First-principles data

## GGG garnet
HSE06 hybrid DFT results
calculated minimum direct energy gap: 5.17 eV
experiment: band gap = 5.7 eV (garnet, 298 K)

## rhombohedral dirhodium trioxide in R-3c, no. 167
B3LYP results
calculated minimum direct energy gap: 2.94 eV
experiment: Rh2O3 (III, Pbca): band gap = 1.2 eV

## orthorhombic BaHgS2 in Pmc21, no. 26
PBE0 results
calculated minimum direct energy gap: 2.70 eV

## pyrochlore Sn2Ta2O7
DFT (PBE) results
calculated minimum direct energy gap: 1.67 eV